r2SCAN gives Sc8Bi3SbS4 [No. 42] an average DOS within approximately ±0.4 eV of the Fermi level of 0.488 states/eV per atom and a ΔE_mix vs. Pmmn Sc2SbS and Pmmn Sc2BiS of 1.425 meV atom⁻¹. LDA gives a neutral C interstitial in AgSn2 [No. 139] (27-atom simulation cell) an average DOS within approximately ±0.4 eV of the Fermi level of 0.393 states/eV per atom. vdW-DF3-opt2 gives a neutral Y-site vacancy in MgY3N [No. 221] (40-atom simulation cell) an average DOS within approximately ±0.4 eV of the Fermi level of 0.880 states/eV per atom. LDA gives Y4CSeS2 [No. 10] an average DOS within approximately ±0.4 eV of the Fermi level of 0.288 states/eV per atom.